Calculated properties

ωB97X-D3(BJ) predicts that the entrance-channel complex of the gas-phase PtCl2(CO) + CH3CH2I → Pt(C2H5)Cl2I(CO) oxidative addition (in the singlet electronic state) has a S − ΣS(free reactants) at 298 K, 1 bar of -167.8 J/(mol K) and a Hirshfeld group charge Q of the atoms originating from the first reactant of -0.29 e.